First-principles data

Within rev-vdW-DF2//r2SCAN+rVV10, the etch step (*O)3Sn(OH) + HF(g) + H2O(g) → (*O)3SnF + H2O(g) + H2O(g) (HF replacing OH, with H2O as the proton's relay; Sn in place of the reacting Si atom) on low-cristobalite SiO2(101) carrying 4.9 single silanol (≡Si–OH) sites per nm² (simulation box with 1.63 nm² in-plane area) (remark: r2SCAN+rVV10 missed its lab check on barriers; a barrierless path may exist; a higher saddle may lie on the way; a lower adsorbed state, with the proton already passed, may exist; the saddle covers only a later part of the step) is found to have an intrinsic activation barrier (referenced to the adsorbed reactants) of 0.31 eV and a ΔE_overall (maximum of later-state minus earlier-state energy, incl. desorption) of 1.47 eV.

The reaction SiH4(g) → SiH3* + H* (dissociative adsorption) at the two atoms of one dimer (bare Ge and bare Ge) on otherwise H-covered Ge(001)-2×1 (2.56 nm² cell) was studied in HSE06-D3(BJ)//r2SCAN+rVV10 with a ωB97M-V cluster correction (remark: r2SCAN+rVV10 missed its lab check on barriers), where its transition-state energy relative to the adsorbed state equals 0.80 eV, its TS energy vs. separated reactants equals 0.37 eV, its activation energy for the back reaction equals 2.14 eV and its ΔE‡_overall, largest rise from any state to a subsequent one equals 0.80 eV.

Within HSE06-D3(BJ)//r2SCAN+rVV10, the reaction O-[C3H9Si]* + Hf(OtBu)4 → O-Hf(OtBu)3* + [C3H9Si]OtBu (Hf(OtBu)4 = tetrakis(tert-butoxo)hafnium) at a full inhibitor layer of (dimethylamino)trimethylsilane (bound by SiMe3(NMe2) + H* → SiC3H9* + C2H7N; 2.5 per nm²), less one molecule per cell, on amorphous HfO2 with 6.7 OH per 100 Å² of surface (1.19 nm² of surface per supercell) (remark: not checked against measurements; an unconfirmed saddle; crowded by its periodic images; one patch of a glass that a learned potential made) is found to have a ΔE‡ (from the adsorbed state) of 2.10 eV.

Within RPBE//r2SCAN+rVV10, the reaction Mo(CO)6 → Mo(CO)5* + CO* on bare NiAl(110) surface (0.92 nm² of surface per supercell) (remark: r2SCAN+rVV10 missed its lab check on barriers) is found to have a ΔE‡ (from the adsorbed state) of -0.04 eV and an apparent activation energy relative to the separated reactants of 1.40 eV.

Within RPBE//r2SCAN+rVV10, the reaction iPrOH → OiPr* + H* (by O-H scission; iPrOH = isopropanol) on bare W(110) surface (1.13 nm² of surface per supercell) (remark: r2SCAN+rVV10 missed its lab check on barriers) is found to have a ΔE‡ (from the adsorbed state) of 0.50 eV and an apparent activation energy relative to the separated reactants of 0.23 eV.

The reaction HfI4 → HfI3* + I* on bare cubic TaN(100), distorted (1.54 nm² of surface per supercell) was studied in RPBE//r2SCAN+rVV10 (remark: r2SCAN+rVV10 missed its lab check on barriers; its electronic state is in doubt; the ideal slab's distortion is peculiar to this cell), where its ΔE‡ (from the adsorbed state) equals 0.65 eV.

The reaction Ta(NMe2)5 → C10H29N5Ta* + H* (by C-H scission; Ta(NMe2)5 = pentakis(dimethylamido)tantalum) on bare Co(0001) surface (0.84 nm² of surface per supercell) was studied in RPBE//r2SCAN+rVV10 (remark: r2SCAN+rVV10 missed its lab check on barriers; crowded by its periodic images), where its ΔE‡ (from the adsorbed state) equals 0.51 eV and its apparent activation energy relative to the separated reactants equals 1.16 eV.

Within HSE06-D3(BJ)//r2SCAN+rVV10, the reaction PH3(g) → PH2* + H* (dissociative adsorption) at the two atoms of one dimer (bare Si and bare Si) on bare Si(001)-2×1 surface with one Ga atom buried just below the reaction site (slab model with a 2.36 nm² lateral cell) (remark: r2SCAN+rVV10 missed its lab check on barriers; the adsorbed state is at another site) is found to have a transition-state energy relative to the adsorbed state of 0.84 eV.